Calculated properties

hydroxylated monoclinic ZrO2(-111), with 4.5 bridging OH per nm², C atom (in C6H17N2OZr; bonded to 3 H and N; one of 2 alike) of the adsorbed product of the step O-Zr(NEtMe)3* + H2O → O-Zr(NEtMe)2(OH)* + HNEtMe (earlier: Zr(NEtMe)4 binds at O-H and loses NEtMe as HNEtMe), coverage 0.75 per nm²; PBEsol ΔSCF on r²SCAN+rVV10 geometries (remark: not checked against measurements; the product may have lower forms); ΔEB C 1s relative to Zr(NEtMe)4 in the gas phase, C with 3 H and N neighbours, averaged over 4 atoms: -0.64 eV
Ru(10-10) with 6.5 Cl/nm² on the terrace, etch step *RuCl3 + *Cl → RuCl4(g) (the Ru is an adatom, and takes Cl from the terrace), 0.92 nm² cell; r²SCAN+rVV10 (remark: a structure isn't fully relaxed; r2SCAN+rVV10's magnetism here may be an artefact; the open-shell product is less sure); ZPE correction to ΔEr to the separated products: -0.06 eV
SiI₃OH* → SiI₃* + OH* on the Si-terminated (10-11) surface of hexagonal MoSi₂; harmonic transition-state theory on RPBE//rev-vdW-DF2 (remark: the surface itself rearranges; an adsorbate has partly split); log10 kb (s⁻¹ per site, unit coverages) at 300 °C: -2.2
PtO(cod) adsorbed on Pt(111), cod: 1,5-cyclooctadiene; optB88-vdW//rev-vdW-DF2 (remark: the same calculation in rev-vdW-DF2 missed its lab check); formation energy (reference phases: Pt(s), CH₄(g), H₂O(g), H₂(g)): 7.47 eV
gaseous SnCl2(NMe3), name: dichloro(trimethylamine)tin; binary-encounter-Bethe (BEB) theory on G0W0 levels//ωB97X-D3(BJ) (remark: not checked against measurements); peak position of the electron-impact ionization cross section: 67 eV
amorphous In-Ga-Zn oxide (In:Ga:Zn = 2:1:3), In atom (bonded to 5 O; 3.50 Å from the defect) at an O vacancy holding one H (charge -1; as H on metal; the missing O was bonded to 2 In and 2 Zn; nearest metals Zn at 1.7 Å, In at 1.8 Å, Zn at 2.0 Å, In at 2.4 Å and In at 3.5 Å); HSE06 on r²SCAN geometries (remark: such values missed their lab check, which had only other elements; a learned potential made the glass; it may ionize in a larger cell; metals trap two of the electrons, and in HSE06 such forms are almost never as stable as charge +1); ¹¹⁵In C_Q: -316 MHz
Ta(110) with 3.3 Br/nm² on the terrace, etch step *TaBr2 + *Br → TaBr3(g) (the Ta is an adatom, and takes Br from the terrace), 1.23 nm² cell; rev-vdW-DF2//r²SCAN+rVV10 (remark: not checked against measurements; other bonds change too; the open-shell product is less sure); overall activation barrier including product desorption (maximum energy increase from any state to a subsequent one): 5.58 eV
vacancy-compensated Be-doped Pca2₁ ZrO₂, Be on 3.12% of cation sites and vacancies on 1.56% of O sites, clamped to the polar phase's (001) plane at +2% biaxial strain, in its own lowest orientation, one quasi-random Zr31BeO63 cell; DFT-LDA (remark: not checked against measurements); ΔE relative to the polar Pca2_1 film: -1.0 meV per formula unit
bare (100) face of TiN, surface N atom (bonded to 5 Ti, and to Si of the adsorbate; 0.4 Å above the adsorbate-free surface's top heavy atom) beside intact adsorbed SiBr4, coverage 0.86 per nm²; PBEsol ΔSCF on r²SCAN+rVV10 geometries (remark: its lab check passed, but had no case like this; partly dissociated, with a bond stretched by over 18%; at best metastable, as a reacted form is lower); N 1s core-level binding energy relative to EF (calibrated against one experimental peak): 397.57 eV; N 1s binding energy shift relative to the substrate peak: 0.13 eV
amorphous In-Ga-Zn oxide (In:Ga:Zn = 5:1:6), O atom (neighbours Zn at 1.88 Å (which has 3 O), In at 2.04 Å (3 O), In at 2.15 Å (6 O); 2.84 Å from the defect) at an O vacancy holding one H (charge 0; as H on metal; the missing O was bonded to 1 In, 1 Ga and 1 Zn; nearest metals Ga at 2.0 Å, In at 2.1 Å, Zn at 2.5 Å, Zn at 3.3 Å and Zn at 3.7 Å); HSE06 on r²SCAN geometries (remark: not checked against measurements; a learned potential made the glass; it may ionize in a larger cell; this form is never the stable one in HSE06); ¹⁷O isotropic hyperfine coupling constant: -21.2 MHz; ¹⁷O hyperfine tensor eigenvalue closest to zero: -9.8 MHz; principal ¹⁷O hyperfine coupling constant of intermediate magnitude: -10.4 MHz; ¹⁷O hyperfine principal value (largest in magnitude): -43.6 MHz
aqueous oxidation of the Si-Si bond of SiF3-SiH2CH3 (a cluster model of carbon-doped silicon) by HO2⁻, 3 further explicit waters, etchant at 1 mol/L, an alternative to the lowest path found, multistep oxidation; PBE0-D3(BJ)/SMD//B3LYP-D4 (remark: this method missed its lab check; rough, as a constrained structure stands in for a saddle); ΔG‡(25 °C, largest rise from reactants or any earlier minimum): 72.2 kJ/mol
amorphous HfO₂ bearing 6.7 fluorine atoms per square nanometer, C atom (bonded to H, 2 C and Ru; one of 7 alike) of intact adsorbed Ru(EtCp)2, coverage 0.84 per nm²; PBEsol ΔSCF on r²SCAN+rVV10 geometries (remark: not checked against measurements; one small patch, and a learned potential made the glass; the surface is metastable, as it has a lower form); core-level C 1s binding-energy shift (relative to C bonded to H, 2 C and Ru in gaseous Ru(EtCp)2, a mean over 7 such atoms): 0.17 eV
HfF4(100), reaction Hf* + 4 F* + 3 NH3(g) → Hf vacancy + HfF(NH2)3(g) + 3 HF(g) at a top Hf atom (originally bonded to 6 F), 1.52 nm² cell; r²SCAN+rVV10 (remark: this method missed its lab check on which materials etch); ΔE_overall per atom removed: 7.33 eV
the reaction SiH3CH3* → SiH2CH3* + H* on Si-terminated C54-TiSi2(111) precovered with 4.4 CH3CH(CH3)O per nm², 1.36 nm² cell; RPBE//rev-vdW-DF2 (remark: the surface itself rearranges; the layer rearranges into a lower form than its reference; an adsorbed state may be short-lived; the layer has a lower arrangement that the search missed; the saddle has no imaginary mode on a rigid slab; counts from the reactant's rearranged layer; the top may be too high, as its layer is in a higher form than the reactant's; the search may have missed a lower arrangement of the layer; a reactant or product has no intact minimum; the reactant is unbound in this method, so this means little); energy barrier for the surface reaction from the adsorbed initial state: 2.13 eV
Mo_2 adsorbed on pristine β-Si₃N₄(0001), lowest form found, unreacted with the surface; DFT (PBEsol) (remark: the same calculation in r2SCAN+rVV10 missed its lab check; an atom lies within the surface; the intact adatom is only metastable; the surface is metastable, as it has a lower form); Eb = [n E_adatom/slab − E_cluster/slab − (n − 1) E_slab]/n: 0.51 eV; adatom detachment energy (one atom, final state an isolated adatom): 1.02 eV
clean Mo(110), Ti atom (in C4H12N2Ti; bonded to 2 N, and to 2 Mo of the surface) of the adsorbed product of the step Ti(NMe2)3* → Ti(NMe2)2* + NMe2* (earlier: Ti(NMe2)4 dissociates at its bond to NMe2), coverage 0.89 per nm²; r²SCAN ΔSCF on r²SCAN+rVV10 geometries (remark: not checked against measurements; the product may have lower forms; less sure for a transition metal in a compound); core-level Ti 2p3/2 binding-energy shift (relative to Ti bonded to 4 N in gaseous Ti(NMe2)4, after adding the adsorbate-free surface's work function): -2.18 eV; initial-state part of the Ti 2p3/2 shift (relative to Ti bonded to 4 N in gaseous Ti(NMe2)4, after adding the adsorbate-free surface's work function): 1.24 eV; final-state (screening) part of the Ti 2p3/2 shift (relative to Ti bonded to 4 N in gaseous Ti(NMe2)4, after adding the adsorbate-free surface's work function): -3.42 eV
clean W(110), surface W atom (bonded to 10 W, and to Cl of the adsorbate; level with the adsorbate-free surface's top heavy atom; one of 2 alike) beside reacted SiH3Cl (split into SiH3 (on W) and Cl (on W)), coverage 0.88 per nm²; RPBE ΔSCF on r²SCAN+rVV10 geometries (remark: its lab check passed, but had no case like this; other products may be lower); W 4f7/2 core-level binding energy relative to EF (calibrated against one experimental peak): 31.25 eV; W 4f7/2 binding energy shift relative to the substrate peak: -0.15 eV
bulk GaP (F-43m) in which Be substitutes for 6.25% of the Ga (N_Be = 1.5×10²¹ cm⁻³), periodic array of neutral dopants, at the undoped r2SCAN lattice, no spin-orbit coupling; r2SCAN meta-GGA (remark: not checked against measurements); number of free holes per dopant atom: 1
slab model of the monoclinic Hf₀.₅Zr₀.₅O₂ (001) surface (P21/c, free-standing, 6 cation layers), Hf and Zr in alternate planes, 2×1 cell, bare, doped with 1 La for Hf and 1 interstitial H per 53 Å² cell, dopants in the outermost cation layer at the face with the lower vacuum level before doping; r²SCAN on r²SCAN+rVV10 geometries (remark: the same calculation in r2SCAN+rVV10 missed its lab check); E_seg vs. slab center (negative favors segregation): -2.654 eV per La
gas-phase proton-transfer reaction AlH(CH₃)₂ + HBr → Al(CH₃)₂Br + H₂; ωB97X-D3(BJ); new Al–Br bond length in the first product: 2.27 Å; MBO of the newly formed Al–Br bond in product 1: 1.12; Hirshfeld atomic charge of aluminum in product 1: 0.55 e; H–H bond distance (new bond, second product): 0.76 Å; order of the new H–H bond in the second reaction product from Mayer analysis: 1.00
Pt2 Si2 Y1 (space group I4/mmm); HSE06 hybrid DFT (remark: not checked against measurements; the lattice has imaginary phonons at 295 K in one or more functionals); spin-summed Fermi surface area: 27.1 Å⁻²; vF (Fermi-surface average): 7.01 ×10⁵ m/s; Fermi-level DOS per atom: 0.475 states/(eV atom)
C diffusion along the coincidence interface of Ir(111) with Ta-terminated WC-type TaN(0001), matched at 16:13 surface cells, rotated by 13.9°, TaN strained by 2.7% and 2.7%; RPBE (remark: the same calculation in r2SCAN missed its lab check; an idealized interface); activation energy for diffusion along [-101] (including any defect formation energy): 2.48 eV; activation energy for diffusion along [1-21] (including any defect formation energy): 2.48 eV; activation energy difference relative to bulk diffusion, along the easiest direction: 0.99 eV; ΔQ + E_seg for the direction of lowest activation energy, with ΔQ = Qgb − Q_bulk: -0.94 eV
hexagonal gallium mononitride, Cl(N), charge +2; HSE06 (partly with r²SCAN force constants) + T-matrix (remark: not checked against measurements; the defect's scattering is probably a little low; a charged defect's resonance can depend on the cell's size); minimum resonant phonon-scattering frequency, sharp or broad, from the phase shifts δ(ω): 3.3 THz
Ge at the coincidence interface of Ru(0001) with β-Si3N4(0001), substituting on the most open Ru site, one solute atom per 1.58 nm², matched at 25:3 surface cells, rotated by 30°, Si3N4 strained by 2.6% and 2.6%; r2SCAN meta-GGA (remark: not checked against measurements; an idealized interface, with no sites tried inside the Si3N4); segregation energy relative to a substitutional site in bulk Ru (negative = favorable segregation): -0.95 eV